At the r²SCAN level, Ta$_3$N$_5$ (tritantalum pentanitride) in Imm2 ((001)-plane biaxial strain: +3%) shows a hole mass (harmonic mean over directions) of 1.175 m_e and a mean in-plane stress, positive in tension of 14.61 GPa. According to r²SCAN, RuMo$_2$Si$_6$ in P-3m1 has a volume of 15.3 Å³/atom. According to rev-vdW-DF2, SiC in P-6m2 (-1% uniaxial strain along [1-100]) (remark: doubtful) has a hole mass (harmonic mean over directions) of 0.730 m_e. When unstrained SiC (4H, P63mc) is measured, the hole mass is 1 m_e (density-of-states). At the LDA level, Zr$_3$CN in R3c shows a formation energy of -1.34 eV/atom.